r2SCAN predicts that Ag2CuCoO4 in P2/m (no spin) has a D_calc of 7.35 g/cm³, an atomization energy per atom of 3.93 eV per atom and an electronic DOS g(E_F) of 0.598 per eV per atom.

derived from Eliashberg theory (on r2SCAN's linear response, with PBEsol's spin-orbit correction) predicts that Y3HgSe2 in Immm has a thermodynamic critical field H_c at 0 K of 0 mT.